Calculated properties

| compound | symmetry | case | method | density of states within about 0.2 eV of the Fermi level [states/eV per atom] |
|---|---|---|---|---|
| ordered Hf<sub>0.75</sub>Zr<sub>0.25</sub>Fe(110) | P4/mmm, No. 123 | 11.0-Å-thick slab | WC | 0.999 |
| Zr3Ir2PdAl3 | - | (10-10) film, about 12 Å thick (on the ordered crystal's own axes), with Hf for the outermost Zr | DFT (PBEsol) | 0.653 |